Ga diffusion along the Σ7 (21-30)[0001] symmetric tilt grain boundary in hcp Ru was studied in r2SCAN meta-GGA (remark: this method missed its lab check), where its diffusion activation energy along [4-510], including any defect formation equals 3.40 eV. Al diffusion in fcc Ir (bulk) was studied in r2SCAN meta-GGA (remark: this method missed its lab check), where its Qd, including any defect formation equals 4.11 eV.